DFT results

1. amorphous multicomponent oxide with In, Ga and Zn cations in a mole ratio of 1:1:4, 12 Ga atoms, quenched, defect-free, sample ID 3: HSE06 on r²SCAN geometries (remark: such values missed their lab check; a learned potential made the glass) average magnitude of the ⁷¹Ga quadrupole coupling constant C_Q over all Ga atoms 14.4 MHz, mean abs(C_Q) of ⁷¹Ga (10 sites, Ga–O CN = 4) 13.3 MHz
2. reduced-density amorphous InGaZnO$_{4}$ (ρ = 5.53 g cm⁻³), 24 Ga atoms, quenched, defect-free, sample ID 8: r2SCAN (remark: such values missed their lab check; a learned potential made the glass) average magnitude of the ⁷¹Ga quadrupole coupling constant C_Q over all Ga atoms 16.1 MHz, mean abs(C_Q) of ⁷¹Ga (20 sites, Ga–O CN = 4) 16.0 MHz, mean abs(C_Q) of ⁷¹Ga (4 sites, Ga–O CN = 5) 17.0 MHz
3. amorphous multicomponent oxide with In, Ga and Zn cations in a mole ratio of 2:1:1, 18 Ga atoms, quenched, defect-free, sample ID 4: r²SCAN with semicore states (remark: such values missed their lab check; a learned potential made the glass) average magnitude of the ⁷¹Ga quadrupole coupling constant C_Q over all Ga atoms 15.2 MHz, mean abs(C_Q) of ⁷¹Ga (11 sites, Ga–O CN = 4) 16.0 MHz, mean abs(C_Q) of ⁷¹Ga (6 sites, Ga–O CN = 5) 13.5 MHz
4. amorphous Ga-Zn-O with Ga:Zn = 5:1, 60 Ga atoms, quenched, defect-free, sample ID 1: r²SCAN with semicore states (remark: such values missed their lab check; a learned potential made the glass) average magnitude of the ⁷¹Ga quadrupole coupling constant C_Q over all Ga atoms 17.2 MHz, mean abs(C_Q) of ⁷¹Ga (29 sites, Ga–O CN = 4) 17.1 MHz, mean abs(C_Q) of ⁷¹Ga (31 sites, Ga–O CN = 5) 17.4 MHz